First-principles data

| crystal | symmetry | case | functional | result |
|---|---|---|---|---|
| Mo | - | (110) thin film, ~9 Å thick, outermost Mo replaced by Fe | revPBE | density of states within about 0.2 eV of the Fermi energy 1.035 states/eV per atom; spin polarisation near the Fermi level -19.95 %; maximum spin magnetic moment on a single atom 2.650 μ_B |
| (001)-oriented orthorhombic CsSi surface | Cmcm | film 7.8 angstroms in thickness | DFT (PBEsol) | calculated Eg^dir 0.273 eV |